First-principles data

## elementary step N2H4* → NH2NH* + H* on Br-covered Mo(321) with 6.3 preadsorbed Br atoms per nm², 1.11 nm² cell
harmonic transition-state theory on rev-vdW-DF2 results
remark: this method missed its lab check on clean surfaces' barriers; the barrier may be too high, as the path starts above the reactants' lowest state
log₁₀ of the forward rate constant kf (s⁻¹) at 200 °C: 7.2
log₁₀ of the forward rate constant kf (s⁻¹) at 300 °C: 8.2
log₁₀ of the forward rate constant kf (s⁻¹) at 400 °C: 8.9
log10 of the site-normalized backward rate constant in s⁻¹ at unit coverages, 300 °C: -0.2

## Si3H8_ad + Br_ad → SiH3SiH2SiH2_ad + HBr_ad on HfSi(210) (Si-terminated, b < c < a)
harmonic transition-state theory on RPBE//rev-vdW-DF2 results
remark: an adsorbate has partly split; close to its periodic image, so may depend on the cell's size; a much lower path may exist; the path's real top is probably higher; only an estimate, as no saddle converged
log10 of the forward rate constant in s⁻¹ at 200 °C, per site at unit coverages: -13.6
log10 of the forward rate constant in s⁻¹ at 300 °C, per site at unit coverages: -8.6
log10 of the forward rate constant in s⁻¹ at 400 °C, per site at unit coverages: -5.1
log10 of the site-normalized backward rate constant in s⁻¹ at unit coverages, 300 °C: 1.1

## hfac ligand loss from adsorbed Al(hfac)(CH3)2, giving Al(CH3)2* + hfac* on Cu(111), hfac: hexafluoroacetylacetonate
harmonic transition-state theory on r2SCAN+rVV10//rev-vdW-DF2 results
remark: the same calculation in rev-vdW-DF2 missed its lab check on barriers; only an estimate, as no saddle converged
log₁₀ of the forward rate constant kf (s⁻¹) at 200 °C: 2.6
log₁₀ of the forward rate constant kf (s⁻¹) at 300 °C: 4.3
log₁₀ of the forward rate constant kf (s⁻¹) at 400 °C: 5.5
log10 of the site-normalized backward rate constant in s⁻¹ at unit coverages, 300 °C: 11.0
log10 of the reactive sticking probability at 300 °C: -6.3

## the reaction H2O* → OH* + H* on Ru(0001) precovered with 1.9 chd per nm², 1.59 nm² cell, chd: 1,3-cyclohexadiene
harmonic transition-state theory on rev-vdW-DF2 results
remark: this method missed its lab check on clean surfaces' barriers
log₁₀ of the forward rate constant kf (s⁻¹) at 200 °C: 8.2
log₁₀ of the forward rate constant kf (s⁻¹) at 300 °C: 9.0
log₁₀ of the forward rate constant kf (s⁻¹) at 400 °C: 9.6
log10 of the site-normalized backward rate constant in s⁻¹ at unit coverages, 300 °C: 3.5

## dissociation of adsorbed MoO2Cl2 into adsorbed MoO2Cl and adsorbed Cl on the Si-terminated (110) surface of Mo3Si precovered with 7.4 Cl per nm², 1.35 nm² cell
harmonic transition-state theory on optB88-vdW//rev-vdW-DF2 results
remark: the same calculation in rev-vdW-DF2 missed its lab check on clean surfaces' barriers; the layer rearranges into a higher form than its reference, and a lower one may exist; the barrier may be too high, as the path starts above the reactants' lowest state; the saddle is mainly another motion than the bond's breaking; may be too fast, as any rise to the separated fragments isn't counted
log₁₀ of the forward rate constant kf (s⁻¹) at 200 °C: -3.0
log₁₀ of the forward rate constant kf (s⁻¹) at 300 °C: -0.2
log₁₀ of the forward rate constant kf (s⁻¹) at 400 °C: 1.8

## the reaction CH2CH* → C2H2* + H* on Al/Cu-terminated θ-CuAl2(101)
harmonic transition-state theory on rev-vdW-DF2 results
remark: this method missed its lab check on barriers
log₁₀ of the forward rate constant kf (s⁻¹) at 200 °C: 2.0
log₁₀ of the forward rate constant kf (s⁻¹) at 300 °C: 3.9
log₁₀ of the forward rate constant kf (s⁻¹) at 400 °C: 5.2
log10 of the site-normalized backward rate constant in s⁻¹ at unit coverages, 300 °C: 4.9

## elementary step Si3H8* → SiH3SiH2* + SiH3* over the Si termination of NiSi2(111) covered by an additional 15.6 Si atoms per nm², 1.15 nm² cell
harmonic transition-state theory on r2SCAN+rVV10//rev-vdW-DF2 results
remark: the same calculation in rev-vdW-DF2 missed its lab check on clean surfaces' barriers
log₁₀ of the forward rate constant kf (s⁻¹) at 200 °C: 0.8
log₁₀ of the forward rate constant kf (s⁻¹) at 300 °C: 2.7
log₁₀ of the forward rate constant kf (s⁻¹) at 400 °C: 4.1
log10 of the reactive sticking probability at 300 °C: -10.1

## reaction IrCp(CO)2* + H* → Ir(CO)2* + CpH* on Ir(100)
harmonic transition-state theory on r2SCAN+rVV10//rev-vdW-DF2 results
remark: the same calculation in rev-vdW-DF2 missed its lab check on barriers; an adsorbate's ring lies on the surface, and has nearly left its metal; the path may rise further; only an estimate, as no saddle converged
log10 of the forward rate constant in s⁻¹ at 200 °C, per site at unit coverages: -0.4
log10 of the forward rate constant in s⁻¹ at 300 °C, per site at unit coverages: 1.9
log10 of the forward rate constant in s⁻¹ at 400 °C, per site at unit coverages: 3.5

## reaction HfHCpCl2* → HfHCl2* + (Cp)* on Hf/N-terminated HfN(100)
harmonic transition-state theory on RPBE//rev-vdW-DF2 results
remark: DFT didn't follow the whole path
log₁₀ of the forward rate constant kf (s⁻¹) at 200 °C: -2.7
log₁₀ of the forward rate constant kf (s⁻¹) at 300 °C: 0.1
log₁₀ of the forward rate constant kf (s⁻¹) at 400 °C: 2.1
log10 of the site-normalized backward rate constant in s⁻¹ at unit coverages, 300 °C: 6.1

## the reaction Co(Me-amd)2* → Co(CH3NC(CH3)NCH2)(Me-amd)* + H* on Co/Si-terminated CoSi(100) precovered with 10.2 H per nm², 1.56 nm² cell, Me-amd: N,N'-dimethylacetamidinate
harmonic transition-state theory on RPBE//rev-vdW-DF2 results
remark: the barrier may be far too high, as the path may not begin at the reactant's lowest pose; may be too fast, as any rise to the separated fragments isn't counted
log₁₀ of the forward rate constant kf (s⁻¹) at 200 °C: -9.2
log₁₀ of the forward rate constant kf (s⁻¹) at 300 °C: -5.4
log₁₀ of the forward rate constant kf (s⁻¹) at 400 °C: -2.7

## the reaction acac* → CH3CCHC(CH3)O* + O* on Al/Ru-terminated RuAl(110), acac: acetylacetonate
harmonic transition-state theory on optB88-vdW//rev-vdW-DF2 results
remark: the same calculation in rev-vdW-DF2 missed its lab check on barriers
log₁₀ of the forward rate constant kf (s⁻¹) at 200 °C: 8.9
log₁₀ of the forward rate constant kf (s⁻¹) at 300 °C: 9.6
log₁₀ of the forward rate constant kf (s⁻¹) at 400 °C: 10.2
log10 of the site-normalized backward rate constant in s⁻¹ at unit coverages, 300 °C: 4.0

## reaction Al(dmap)(CH3)* → Al(CH3)* + dmap* on Al/Cu-terminated η2-CuAl(001) (axes b < c < a), dmap: 1-dimethylamino-2-propoxide
harmonic transition-state theory on r2SCAN+rVV10//rev-vdW-DF2 results
remark: the same calculation in rev-vdW-DF2 missed its lab check on barriers; DFT didn't follow the whole path
log₁₀ of the forward rate constant kf (s⁻¹) at 200 °C: 1.6
log₁₀ of the forward rate constant kf (s⁻¹) at 300 °C: 3.7
log₁₀ of the forward rate constant kf (s⁻¹) at 400 °C: 5.1
log10 of the site-normalized backward rate constant in s⁻¹ at unit coverages, 300 °C: 7.7

## reaction Ti(N(CH3)2)3(Cp)* + H* → Ti(N(CH3)2)3* + CpH* on Si/Ti-terminated C54-TiSi2(131) (axes a < b < c)
harmonic transition-state theory on rev-vdW-DF2 results
remark: this method missed its lab check on barriers; an adsorbate's ring lies on the surface, and has nearly left its metal; only an estimate, as no saddle converged
log10 of the forward rate constant in s⁻¹ at 200 °C, per site at unit coverages: 8.2
log10 of the forward rate constant in s⁻¹ at 300 °C, per site at unit coverages: 8.8
log10 of the forward rate constant in s⁻¹ at 400 °C, per site at unit coverages: 9.3

## surface reaction CpAl(N(CH3)2)2(ads) → Al(N(CH3)2)2(ads) + Cp(ads) on Al/Ir-terminated IrAl(110)
harmonic transition-state theory on rev-vdW-DF2 results
remark: this method missed its lab check on barriers; an adsorbate's ring lies on the surface, and has nearly left its metal; the barrier may be too low, as DFT didn't follow the whole path
log₁₀ of the forward rate constant kf (s⁻¹) at 200 °C: 8.0
log₁₀ of the forward rate constant kf (s⁻¹) at 300 °C: 9.0
log₁₀ of the forward rate constant kf (s⁻¹) at 400 °C: 9.7

## *CH3NH2 → *CH3NH + *H on NiAl(100) (Al-terminated)
harmonic transition-state theory on rev-vdW-DF2 results
remark: this method missed its lab check on barriers
log₁₀ of the forward rate constant kf (s⁻¹) at 200 °C: 6.4
log₁₀ of the forward rate constant kf (s⁻¹) at 300 °C: 7.6
log₁₀ of the forward rate constant kf (s⁻¹) at 400 °C: 8.5
log10 of the site-normalized backward rate constant in s⁻¹ at unit coverages, 300 °C: -1.0
log10 of the reactive sticking probability at 300 °C: 0.0

## Cl transfer to the surface (Al(CH3)2Cl* → Al(CH3)2* + Cl*) on the Al-terminated Al3Ta(110) slab with a preadsorbed Ta layer of 17.9 atoms nm⁻², 1.4 nm² cell
harmonic transition-state theory on RPBE//rev-vdW-DF2 results
remark: a bond is so stretched that an adsorbate may be little more than its pieces; an adsorbed state may be short-lived; it may split as it lands; no saddle was found on the path; may be too fast, as any rise to the separated fragments isn't counted
log₁₀ of the forward rate constant kf (s⁻¹) at 200 °C: 10.2
log₁₀ of the forward rate constant kf (s⁻¹) at 300 °C: 10.8
log₁₀ of the forward rate constant kf (s⁻¹) at 400 °C: 11.3

## H-elimination step cyclo[CCHCHCHCHCH]* → cyclo[CCCHCHCHCH]* + H* on a Ti5Si3(0001) slab with Si/Ti termination
harmonic transition-state theory on RPBE//rev-vdW-DF2 results
remark: the program warned about an electronic state
log₁₀ of the forward rate constant kf (s⁻¹) at 200 °C: 7.0
log₁₀ of the forward rate constant kf (s⁻¹) at 300 °C: 8.1
log₁₀ of the forward rate constant kf (s⁻¹) at 400 °C: 8.9
log10 of the site-normalized backward rate constant in s⁻¹ at unit coverages, 300 °C: -8.2

## the reaction SiCl4* → SiCl3* + Cl* on Si-terminated NbSi2(10-12) precovered with 13.7 Si per nm², 1.53 nm² cell
harmonic transition-state theory on optB88-vdW//rev-vdW-DF2 results
remark: the same calculation in rev-vdW-DF2 missed its lab check on clean surfaces' barriers; the layer has a lower arrangement that the search missed; may be too fast, as any rise to the separated fragments isn't counted
log₁₀ of the forward rate constant kf (s⁻¹) at 200 °C: 8.6
log₁₀ of the forward rate constant kf (s⁻¹) at 300 °C: 9.3
log₁₀ of the forward rate constant kf (s⁻¹) at 400 °C: 9.7
log10 of the reactive sticking probability at 300 °C: -1.7

## H-transfer step from adsorbed CH3CH(CH2)OH to the W(110) surface, CH3CH(CH2)OH* → CH3C(CH2)OH* + H*
harmonic transition-state theory on optB88-vdW//rev-vdW-DF2 results
remark: the same calculation in rev-vdW-DF2 missed its lab check on barriers
log₁₀ of the forward rate constant kf (s⁻¹) at 200 °C: 9.7
log₁₀ of the forward rate constant kf (s⁻¹) at 300 °C: 10.1
log₁₀ of the forward rate constant kf (s⁻¹) at 400 °C: 10.4
log10 of the site-normalized backward rate constant in s⁻¹ at unit coverages, 300 °C: 4.5

## dissociation of adsorbed CCHCHCHCC into adsorbed CCHCHCHC and adsorbed carbon on the Si-terminated TiSi(210) surface (axis setting b < c < a)
harmonic transition-state theory on optB88-vdW//rev-vdW-DF2 results
remark: the same calculation in rev-vdW-DF2 missed its lab check on barriers
log₁₀ of the forward rate constant kf (s⁻¹) at 200 °C: 0.7
log₁₀ of the forward rate constant kf (s⁻¹) at 300 °C: 2.9
log₁₀ of the forward rate constant kf (s⁻¹) at 400 °C: 4.4

## the reaction Rh(cod)(Cp)* + O* → Rh(cod)* + cyclo[CH(O)CHCHCHCH]* on Rh(100), cod: 1,5-cyclooctadiene
harmonic transition-state theory on r2SCAN+rVV10//rev-vdW-DF2 results
remark: the same calculation in rev-vdW-DF2 missed its lab check on barriers; the path may rise further; the barrier may be too low, as DFT didn't follow the whole path; only an estimate, as no saddle converged
log10 of the forward rate constant in s⁻¹ at 200 °C, per site at unit coverages: 6.0
log10 of the forward rate constant in s⁻¹ at 300 °C, per site at unit coverages: 7.1
log10 of the forward rate constant in s⁻¹ at 400 °C, per site at unit coverages: 7.9
log10 of the site-normalized backward rate constant in s⁻¹ at unit coverages, 300 °C: -7.0

## the reaction MoBr4* → MoBr3* + Br* on Si-terminated tetragonal MoSi2(112) precovered with 7.3 H per nm², 1.24 nm² cell
harmonic transition-state theory on RPBE//rev-vdW-DF2 results
remark: the surface itself rearranges; the layer rearranges into a higher form than its reference, and a lower one may exist; may be too fast, as any rise to the separated fragments isn't counted
log₁₀ of the forward rate constant kf (s⁻¹) at 200 °C: 12.5
log₁₀ of the forward rate constant kf (s⁻¹) at 300 °C: 12.5
log₁₀ of the forward rate constant kf (s⁻¹) at 400 °C: 12.5
log10 of the reactive uptake coefficient at 300 °C, excluding site blocking by the layer: -7.0

## dissociation of adsorbed Co(CO)3(NO) into adsorbed Co(CO)2(NO) and CO on Si-terminated CoSi2(111) with 5.4 preadsorbed I atoms per nm², 1.12 nm² cell
harmonic transition-state theory on r2SCAN+rVV10//rev-vdW-DF2 results
remark: the same calculation in rev-vdW-DF2 missed its lab check on clean surfaces' barriers; DFT didn't follow the whole path; may be too fast, as any rise to the separated fragments isn't counted
log₁₀ of the forward rate constant kf (s⁻¹) at 200 °C: 3.8
log₁₀ of the forward rate constant kf (s⁻¹) at 300 °C: 4.8
log₁₀ of the forward rate constant kf (s⁻¹) at 400 °C: 5.6
log10 of the reactive uptake coefficient at 300 °C, excluding site blocking by the layer: -8.5

## reaction Ni(acac)2* → Ni(acac)* + acac* on Ni/Si-terminated NiSi(111) precovered with 3.9 CH3 per nm², 1.54 nm² cell, acac: acetylacetonate
harmonic transition-state theory on r2SCAN+rVV10//rev-vdW-DF2 results
remark: the same calculation in rev-vdW-DF2 missed its lab check on clean surfaces' barriers; the path may rise further; a lower path may have been missed; only an estimate, as no saddle converged; may be too fast, as any rise to the separated fragments isn't counted; DFT didn't follow the whole path
log₁₀ of the forward rate constant kf (s⁻¹) at 200 °C: 12.7
log₁₀ of the forward rate constant kf (s⁻¹) at 300 °C: 12.8
log₁₀ of the forward rate constant kf (s⁻¹) at 400 °C: 12.9

## Ru(PF3)2* ⟶ Ru(PF3)* + PF3* on Ru/Si-terminated RuSi(110) with the CsCl structure and an Si areal density of 14.4 per nm², 0.97 nm² cell
harmonic transition-state theory on r2SCAN+rVV10//rev-vdW-DF2 results
remark: the same calculation in rev-vdW-DF2 missed its lab check on clean surfaces' barriers; the surface itself rearranges; the layer rearranges into a higher form than its reference, and a lower one may exist; the barrier may be too high, as the path starts above the reactants' lowest state
log₁₀ of the forward rate constant kf (s⁻¹) at 200 °C: -2.9
log₁₀ of the forward rate constant kf (s⁻¹) at 300 °C: 0.1
log₁₀ of the forward rate constant kf (s⁻¹) at 400 °C: 2.2

## elementary step cyclo[CH2CH2CH2CH2CH]* → cyclo[CH2CH2CH2CHCH]* + H* on D0₂₃-type ZrAl3(110) with Al termination
harmonic transition-state theory on optB88-vdW//rev-vdW-DF2 results
remark: the same calculation in rev-vdW-DF2 missed its lab check on barriers
log₁₀ of the forward rate constant kf (s⁻¹) at 200 °C: 3.0
log₁₀ of the forward rate constant kf (s⁻¹) at 300 °C: 4.7
log₁₀ of the forward rate constant kf (s⁻¹) at 400 °C: 5.9
log10 of the site-normalized backward rate constant in s⁻¹ at unit coverages, 300 °C: 4.2

## reaction Al(N(CH3)2)(dmap)* → Al(N(CH3)2)* + dmap* on Al-terminated Ni2Al3(10-11), dmap: 1-dimethylamino-2-propoxide
harmonic transition-state theory on rev-vdW-DF2 results
remark: this method missed its lab check on barriers
log₁₀ of the forward rate constant kf (s⁻¹) at 200 °C: -6.2
log₁₀ of the forward rate constant kf (s⁻¹) at 300 °C: -2.9
log₁₀ of the forward rate constant kf (s⁻¹) at 400 °C: -0.6
log10 of the site-normalized backward rate constant in s⁻¹ at unit coverages, 300 °C: -1.6

## C2H6(ads) → 2 CH3(ads) on Mo5Si3(110) with Si termination
harmonic transition-state theory on r2SCAN+rVV10//rev-vdW-DF2 results
remark: the same calculation in rev-vdW-DF2 missed its lab check on barriers
log₁₀ of the forward rate constant kf (s⁻¹) at 200 °C: -13.3
log₁₀ of the forward rate constant kf (s⁻¹) at 300 °C: -8.8
log₁₀ of the forward rate constant kf (s⁻¹) at 400 °C: -5.6
log10 of the site-normalized backward rate constant in s⁻¹ at unit coverages, 300 °C: -10.3
log10 of the reactive sticking probability at 300 °C: -20.4

## reaction Sc(N(CH3)2)* + H* → Sc* + HN(CH3)2* on Sc/Si-terminated ScSi(010) (axes c < a < b)
harmonic transition-state theory on optB88-vdW//rev-vdW-DF2 results
remark: the same calculation in rev-vdW-DF2 missed its lab check on barriers; the saddle is only one stage's, and another may be higher; DFT didn't follow the whole path
log10 of the forward rate constant in s⁻¹ at 200 °C, per site at unit coverages: -6.2
log10 of the forward rate constant in s⁻¹ at 300 °C, per site at unit coverages: -2.9
log10 of the forward rate constant in s⁻¹ at 400 °C, per site at unit coverages: -0.5
log10 of the site-normalized backward rate constant in s⁻¹ at unit coverages, 300 °C: 9.9

## reaction SiH3CH3* → CH3* + SiH3* on Si-terminated IrSi(011) (axes b < a < c) precovered with 8.9 CH3 per nm², 1.57 nm² cell
harmonic transition-state theory on rev-vdW-DF2 results
remark: this method missed its lab check on clean surfaces' barriers; the layer rearranges into a lower form than its reference; the layer has a lower arrangement that the search missed; the barrier may be too high, as the path starts above the reactants' lowest state; counts from the reactant's rearranged layer; the top may be too high, as its layer is in a higher form than the reactant's; the barrier may be too low, as DFT didn't follow the whole path
log₁₀ of the forward rate constant kf (s⁻¹) at 200 °C: -17.6
log₁₀ of the forward rate constant kf (s⁻¹) at 300 °C: -12.3
log₁₀ of the forward rate constant kf (s⁻¹) at 400 °C: -8.6

## dissociation step Mo(NH3)(CO)6(ad) → Mo(CO)6(ad) + NH3(ad) on β-Mo2N(001) with mixed Mo/N termination
harmonic transition-state theory on rev-vdW-DF2 results
remark: this method missed its lab check on barriers; only an estimate, as no saddle converged
log₁₀ of the forward rate constant kf (s⁻¹) at 200 °C: 9.0
log₁₀ of the forward rate constant kf (s⁻¹) at 300 °C: 10.1
log₁₀ of the forward rate constant kf (s⁻¹) at 400 °C: 10.9

## dissociation of adsorbed Pt(CH2CHCH2)2 into adsorbed Pt(CH2CHCH2)(CH2CHCH) and adsorbed H on the Si-terminated (011) surface of PtSi (b < a < c setting) precovered with 17.7 Pt per nm², 1.58 nm² cell
harmonic transition-state theory on optB88-vdW//rev-vdW-DF2 results
remark: the same calculation in rev-vdW-DF2 missed its lab check on clean surfaces' barriers; the surface itself rearranges; DFT didn't follow the whole path; may be too fast, as any rise to the separated fragments isn't counted
log₁₀ of the forward rate constant kf (s⁻¹) at 200 °C: -0.9
log₁₀ of the forward rate constant kf (s⁻¹) at 300 °C: 1.5
log₁₀ of the forward rate constant kf (s⁻¹) at 400 °C: 3.1